DFT results

[DFT (PBE)] Pb3HfZr2O9 (Cmmm, orthorhombic): calculated VBM–CBM gap = 2.39 eV
[GW (G0W0@PBE)] calcium chloride (Fm-3m, cubic): calculated VBM–CBM gap = 7.38 eV; vs measured: CaCl2 (Pnnm): band gap = 10.5 eV (single crystal, XPS and quantum yield)